DFT results

Task: estimate the revPBE result for the manganese aluminum carbide Mn3AlC (space group Pm-3m).
Answer: ΔH_f -0.22 eV atom⁻¹

As measured, NbO2 (P42/mnm) has a formation enthalpy of -797 kJ/mol (rutile type).
Task: estimate the r²SCAN result for rutile niobium dioxide (space group P42/mnm).
Answer: ΔH_f -2.80 eV atom⁻¹

Task: estimate the MACE-MPA-0 (machine-learned potential) result for ordered Cd0.5Zn0.5Te (space group P3m1).
Answer: ΔH_f -0.48 eV atom⁻¹

Task: estimate the PBE+D3(BJ) result for In2SeS (space group Cm) (Cm order with 39% unlike pairs).
Answer: ΔH_f -0.53 eV atom⁻¹

Q: What does PET-MAD-S 1.6 (machine-learned potential) give for GeSi2C2Sn (space group P3m1)?
A: The ΔH_f is 0.36 eV atom⁻¹.

Task: estimate the MACE-MPA-0 (machine-learned potential) result for Hf2CAl (space group Imm2).
Answer: ΔH_f -0.22 eV atom⁻¹

Q: What does PET-OMat-S (machine-learned potential) give for the Ag-Cu-Sn compound Ag3Cu3Sn2 (space group Amm2)?
A: The ΔH_f is 0.05 eV atom⁻¹.

Q: What does GGA-PBEsol give for the hafnium tantalum titanium silicide HfTaTi2Si4 (space group Pmmm)?
A: The ΔH_f is -0.50 eV atom⁻¹.

Q: What does GGA-PBE give for the lithium strontium indium phosphide LiSrIn3P4 (space group P-43m)?
A: The ΔH_f is -0.42 eV atom⁻¹.

Q: What does GGA-PBE give for alpha-bismuth ferrite (remark: not the ground state)?
A: The ΔH_f is -1.17 eV atom⁻¹.

Q: What does rev-vdW-DF2 give for GeWS2Te2 (space group P3m1)?
A: The ΔH_f is -0.18 eV atom⁻¹.

Task: estimate the GGA-PBEsol result for the potassium lutetium copper iodide K2LuCuI6 (space group Fm-3m).
Answer: ΔH_f -1.24 eV atom⁻¹

Task: estimate the r²SCAN result for W3VS6Se2 (space group P3m1) (remark: doubtful: it includes the strain energy of another functional's geometry).
Answer: ΔH_f -0.84 eV atom⁻¹

Task: estimate the GGA-PBEsol result for the strontium hafnium manganese oxide Sr2HfMnO6 (space group P4/mmm) (relaxed from P4/mmm) (remark: not the ground state).
Answer: ΔH_f -2.80 eV atom⁻¹

Task: estimate the PBE+U result for the rubidium chromium aluminum oxide Rb2Cr2Al2O7 (space group P-3m1).
Answer: ΔH_f -2.40 eV atom⁻¹

Q: What does DFT-LDA give for ordered Sc0.5In0.5N (space group P4/mmm)?
A: The ΔH_f is -1.14 eV atom⁻¹.